DFT results

According to DD-PBE0, fluorine substituting for oxygen in amorphous InGaZnO4 generated with a cooling rate of 270 K/ps (remark: a learned potential made the glass; not checked against measurements; some of its traps are shallow in r2SCAN, and may ionise in a larger cell) has a standard deviation of the (+1/-1) charge transition level over sites of 0.26 eV.

At the HISS level, oxygen vacancy in amorphous indium–gallium–zinc oxide (In:Ga:Zn atomic ratio 10:1:1) (remark: a learned potential made the glass; not checked against measurements; leaves out sites that trap nothing; some of its traps are shallow in r2SCAN, and may ionise in a larger cell) shows a standard deviation of the (+2/0) charge transition level over sites of 0.46 eV, a site-to-site variation (standard deviation) of the +2/0 level, after any energetically favorable hop at each charge of 0.35 eV and a SD over sites of the +2/0 charge transition level, without a site change between charge states of 0.38 eV.

At the HSE06 (relaxed in HSE06) level, oxygen vacancy in amorphous indium–gallium–zinc oxide (In:Ga:Zn atomic ratio 1:4:1) (remark: a learned potential made the glass; not checked against measurements; the RPA puts such levels lower in energy; some of its traps are shallow in r2SCAN, and may ionise in a larger cell) shows a standard deviation of the (+2/0) charge transition level over sites of 0.36 eV, a site-to-site variation (standard deviation) of the +2/0 level, after any energetically favorable hop at each charge of 0.35 eV and a SD over sites of the +2/0 charge transition level, without a site change between charge states of 0.36 eV.

According to HISS, interstitial oxygen in amorphous indium gallium zinc oxide (In:Ga:Zn = 1:3:2) (remark: a learned potential made the glass; not checked against measurements, and a related check on crystals missed) has a standard deviation of the (0/-2) charge transition level over sites of 0.22 eV and a standard deviation over sites of the (0/-2) transition level above the valence band maximum of 0.23 eV.

According to r2SCAN, interstitial hydrogen in amorphous indium zinc oxide (In:Zn = 1:2) (remark: a learned potential made the glass; not checked against measurements; the RPA puts such levels lower in energy; some of its traps are shallow in r2SCAN, and may ionise in a larger cell) has a standard deviation of the (+1/-1) charge transition level over sites of 0.20 eV, a site-to-site variation (standard deviation) of the +1/-1 level, after any energetically favorable hop at each charge of 0.20 eV and a SD over sites of the (+1/-1) CTL (hydridic H only at q = -1) of 0.19 eV.

At the r2SCAN level, nitrogen incorporated in place of oxygen in an amorphous In-Zn-O network (In-to-Zn ratio of 5 to 1) (remark: a learned potential made the glass; not checked against measurements, and a related check on crystals missed; a single hole may be bound too weakly) shows a standard deviation of the (+1/0) charge transition level over sites of 0.35 eV, a standard deviation of the (0/-1) charge transition level over sites of 0.37 eV, a standard deviation over sites of the (+1/0) transition level above the valence band maximum of 0.42 eV and a standard deviation over sites of the (0/-1) transition level above the valence band maximum of 0.42 eV.

At the HSE06 (relaxed in HSE06) level, oxygen vacancy in amorphous Ga–Zn–O (Ga:Zn = 1:1) (remark: a learned potential made the glass; not checked against measurements; the RPA puts such levels lower in energy) shows a standard deviation of the (+2/0) charge transition level over sites of 0.43 eV, a site-to-site variation (standard deviation) of the +2/0 level, after any energetically favorable hop at each charge of 0.35 eV and a SD over sites of the +2/0 charge transition level, without a site change between charge states of 0.35 eV.

According to HISS, a single N-for-O substitution in amorphous-phase In2O3 (remark: a learned potential made the glass; not checked against measurements, and a related check on crystals missed) has a standard deviation of the (+1/-1) charge transition level over sites of 0.24 eV and a standard deviation over sites of the (+1/-1) transition level above the valence band maximum of 0.26 eV.

At the HISS level, oxygen vacancy in amorphous indium–gallium–zinc oxide (In:Ga:Zn atomic ratio 2:1:2) (remark: a learned potential made the glass; not checked against measurements; leaves out sites that trap nothing; some of its traps are shallow in r2SCAN, and may ionise in a larger cell) shows a standard deviation of the (+2/0) charge transition level over sites of 0.44 eV, a site-to-site variation (standard deviation) of the +2/0 level, after any energetically favorable hop at each charge of 0.43 eV and a SD over sites of the +2/0 charge transition level, without a site change between charge states of 0.34 eV.

According to HSE06 (relaxed in HSE06), chlorine incorporated in place of oxygen in an amorphous In-Ga-O network (In-to-Ga ratio of 2 to 1) (remark: a learned potential made the glass; not checked against measurements; some sites trap no further electrons; some of its traps are shallow in r2SCAN, and may ionise in a larger cell) has a standard deviation of the (+1/-1) charge transition level over sites of 0.30 eV.

According to DD-PBE0, interstitial hydrogen in amorphous indium gallium zinc oxide (In:Ga:Zn = 1:1:4) (remark: a learned potential made the glass; not checked against measurements; some of its traps are shallow in r2SCAN, and may ionise in a larger cell) has a standard deviation of the (+1/-1) charge transition level over sites of 0.22 eV and a site-to-site variation (standard deviation) of the +1/-1 level, after any energetically favorable hop at each charge of 0.24 eV.

According to DD-PBE0, one H atom captured in an O vacancy in a-InGaZnO_x (In:Ga:Zn = 1:3:6) (remark: a learned potential made the glass; not checked against measurements; some of its traps are shallow in r2SCAN, and may ionise in a larger cell) has a standard deviation of the (+1/-1) charge transition level over sites of 0.20 eV and a site-to-site variation (standard deviation) of the +1/-1 level, after any energetically favorable hop at each charge of 0.17 eV.

According to HSE06 (relaxed in HSE06), the V_O-2H complex in a-InGaO with In:Ga = 1:5 (remark: a learned potential made the glass; not checked against measurements; the RPA puts such levels lower in energy) has a standard deviation of the (+2/0) charge transition level over sites of 0.25 eV and a site-to-site variation (standard deviation) of the +2/0 level, after any energetically favorable hop at each charge of 0.27 eV.

According to HSE06, interstitial hydrogen in amorphous indium gallium zinc oxide (In:Ga:Zn = 4:1:1) (remark: a learned potential made the glass; not checked against measurements; the RPA puts such levels lower in energy) has a SD over sites of the (+1/-1) CTL (hydridic H only at q = -1) of 0.14 eV.

At the HSE06 (relaxed in HSE06) level, one H atom captured in an O vacancy in a-InSnZnO_x (In:Sn:Zn = 3:1:2) (remark: a learned potential made the glass; not checked against measurements; the RPA puts such levels lower in energy; some of its traps are shallow in r2SCAN, and may ionise in a larger cell) shows a standard deviation of the (+1/-1) charge transition level over sites of 0.36 eV and a site-to-site variation (standard deviation) of the +1/-1 level, after any energetically favorable hop at each charge of 0.33 eV.

At the HISS level, N on O's site in amorphous In-Ga-Zn oxide (In:Ga:Zn = 2:3:1) (remark: a learned potential made the glass; not checked against measurements, and a related check on crystals missed; a single hole may be bound too weakly) shows a standard deviation of the (+1/0) charge transition level over sites of 0.59 eV, a standard deviation of the (0/-1) charge transition level over sites of 0.29 eV, a standard deviation over sites of the (+1/0) transition level above the valence band maximum of 0.53 eV and a standard deviation over sites of the (0/-1) transition level above the valence band maximum of 0.35 eV.

At the HISS level, substitutional N at the O site in a-InGaZnO with In:Ga:Zn = 2:1:1 (remark: a learned potential made the glass; not checked against measurements, and a related check on crystals missed; a single hole may be bound too weakly) shows a standard deviation of the (+1/0) charge transition level over sites of 0.48 eV, a standard deviation of the (0/-1) charge transition level over sites of 0.48 eV, a standard deviation over sites of the (+1/0) transition level above the valence band maximum of 0.48 eV and a standard deviation over sites of the (0/-1) transition level above the valence band maximum of 0.50 eV.

At the DD-PBE0 level, oxygen vacancy in amorphous indium–gallium–zinc oxide (In:Ga:Zn atomic ratio 3:1:1) (remark: a learned potential made the glass; not checked against measurements; leaves out sites that trap nothing; some of its traps are shallow in r2SCAN, and may ionise in a larger cell) shows a standard deviation of the (+2/0) charge transition level over sites of 0.34 eV, a site-to-site variation (standard deviation) of the +2/0 level, after any energetically favorable hop at each charge of 0.30 eV and a SD over sites of the +2/0 charge transition level, without a site change between charge states of 0.34 eV.

At the DD-PBE0 level, an O vacancy holding two H in amorphous In-Ga-Zn oxide (In:Ga:Zn = 5:1:3) (remark: a learned potential made the glass; not checked against measurements) shows a standard deviation of the (+2/0) charge transition level over sites of 0.26 eV and a site-to-site variation (standard deviation) of the +2/0 level, after any energetically favorable hop at each charge of 0.18 eV.

At the HISS level, interstitial hydrogen in amorphous indium zinc oxide (In:Zn = 1:5) (remark: a learned potential made the glass; not checked against measurements; some of its traps are shallow in r2SCAN, and may ionise in a larger cell) shows a standard deviation of the (+1/-1) charge transition level over sites of 0.22 eV and a site-to-site variation (standard deviation) of the +1/-1 level, after any energetically favorable hop at each charge of 0.26 eV.

At the HISS level, oxygen vacancy in amorphous indium–gallium–zinc oxide (In:Ga:Zn atomic ratio 3:2:1) (remark: a learned potential made the glass; not checked against measurements; some of its traps are shallow in r2SCAN, and may ionise in a larger cell) shows a standard deviation of the (+2/0) charge transition level over sites of 0.31 eV, a site-to-site variation (standard deviation) of the +2/0 level, after any energetically favorable hop at each charge of 0.33 eV and a SD over sites of the +2/0 charge transition level, without a site change between charge states of 0.28 eV.

According to r2SCAN, N on O's site in amorphous In-Ga oxide (In:Ga = 3:1) (remark: a learned potential made the glass; not checked against measurements, and a related check on crystals missed) has a standard deviation of the (+1/-1) charge transition level over sites of 0.22 eV and a standard deviation over sites of the (+1/-1) transition level above the valence band maximum of 0.24 eV.

At the HSE06 level, the V_O-2H complex in a-GaZnO with Ga:Zn = 2:1 (remark: a learned potential made the glass; not checked against measurements; the RPA puts such levels lower in energy) shows a standard deviation of the (+2/0) charge transition level over sites of 0.24 eV and a site-to-site variation (standard deviation) of the +2/0 level, after any energetically favorable hop at each charge of 0.32 eV.

At the HSE06 (relaxed in HSE06) level, one H atom captured in an O vacancy in a-InGaZnO_x (In:Ga:Zn = 4:2:3) (remark: a learned potential made the glass; not checked against measurements; the RPA puts such levels lower in energy; leaves out sites that trap nothing; some of its traps are shallow in r2SCAN, and may ionise in a larger cell) shows a standard deviation of the (+1/-1) charge transition level over sites of 0.24 eV and a site-to-site variation (standard deviation) of the +1/-1 level, after any energetically favorable hop at each charge of 0.19 eV.

At the HSE06 (relaxed in HSE06) level, an O vacancy holding two H in amorphous In-Ga-Zn oxide (In:Ga:Zn = 1:1:2) (remark: a learned potential made the glass; not checked against measurements; the RPA puts such levels lower in energy) shows a standard deviation of the (+2/0) charge transition level over sites of 0.22 eV and a site-to-site variation (standard deviation) of the +2/0 level, after any energetically favorable hop at each charge of 0.25 eV.

According to HISS, an O vacancy holding two H in amorphous In-Ga-Zn oxide (In:Ga:Zn = 5:1:6) (remark: a learned potential made the glass; not checked against measurements; some of its traps are shallow in r2SCAN, and may ionise in a larger cell) has a standard deviation of the (+2/0) charge transition level over sites of 0.27 eV and a site-to-site variation (standard deviation) of the +2/0 level, after any energetically favorable hop at each charge of 0.31 eV.

At the HSE06 level, oxygen vacancy in amorphous In–Zn–O (In:Zn = 2:1) (remark: a learned potential made the glass; not checked against measurements; the RPA puts such levels lower in energy; leaves out sites that trap nothing; some of its traps are shallow in r2SCAN, and may ionise in a larger cell) shows a standard deviation of the (+2/0) charge transition level over sites of 0.33 eV, a site-to-site variation (standard deviation) of the +2/0 level, after any energetically favorable hop at each charge of 0.32 eV and a SD over sites of the +2/0 charge transition level, without a site change between charge states of 0.37 eV.

At the DD-PBE0 level, a single N-for-O substitution in amorphous-phase Ga2O3 (remark: a learned potential made the glass; not checked against measurements, and a related check on crystals missed) shows a standard deviation of the (+1/-1) charge transition level over sites of 0.25 eV and a standard deviation over sites of the (+1/-1) transition level above the valence band maximum of 0.28 eV.

According to HSE06 (relaxed in HSE06), interstitial oxygen in amorphous indium zinc oxide (In:Zn = 1:1) (remark: a learned potential made the glass; not checked against measurements, and a related check on crystals missed) has a standard deviation of the (-1/-2) charge transition level over sites of 0.20 eV and a standard deviation over sites of the (-1/-2) transition level above the valence band maximum of 0.18 eV.

At the DD-PBE0 level, nitrogen incorporated in place of oxygen in an amorphous Ga-Zn-O network (Ga-to-Zn ratio of 1 to 5) (remark: a learned potential made the glass; not checked against measurements, and a related check on crystals missed; a single hole may be bound too weakly) shows a standard deviation of the (+1/0) charge transition level over sites of 0.54 eV, a standard deviation of the (0/-1) charge transition level over sites of 0.33 eV, a standard deviation over sites of the (+1/0) transition level above the valence band maximum of 0.56 eV and a standard deviation over sites of the (0/-1) transition level above the valence band maximum of 0.34 eV.

At the r2SCAN level, the V_O-2H complex in a-GaZnO with Ga:Zn = 1:2 (remark: a learned potential made the glass; not checked against measurements; the RPA puts such levels lower in energy) shows a standard deviation of the (+2/0) charge transition level over sites of 0.28 eV and a site-to-site variation (standard deviation) of the +2/0 level, after any energetically favorable hop at each charge of 0.25 eV.

According to HSE06, oxygen vacancy in amorphous Ga–Zn–O (Ga:Zn = 5:1) (remark: a learned potential made the glass; not checked against measurements; the RPA puts such levels lower in energy) has a standard deviation of the (+2/0) charge transition level over sites of 0.30 eV, a site-to-site variation (standard deviation) of the +2/0 level, after any energetically favorable hop at each charge of 0.31 eV and a SD over sites of the +2/0 charge transition level, without a site change between charge states of 0.29 eV.